First-principles data

According to HISS + transition-state theory with r2SCAN prefactors, O vacancy in amorphous In–Zn–O with a cation ratio In:Zn of 1:1 (162-atom cell, configuration 2) (remark: a learned potential made the glass; not checked against measurements) has a log10 of the Arrhenius prefactor of the diffusivity in cm²/s for charge +2 between 100 and 400 °C of -2.2.